First-principles data

crystal & space group & system & theory & result \\
\hline
rhombohedral InScO3 & R3c & - & DFT (PBEsol) & calculated band-gap energy 2.84 eV \\
hexagonal InN & - & (11-20) surface, 5.3 Å film & DFT (PBEsol) & average distance from each atom to its closest neighbor 2.089 Å; film thickness t from the outermost nuclear positions 3.633 Å; shortest interatomic distance 2.062 Å \\
half-Heusler LuNiBi & F-43m & - & PW91 & calculated E_gap (HOMO-LUMO) 0.115 eV \\
TaWS4 & - & two-dimensional crystal & DFT (PBE) & WF 5.87 eV \\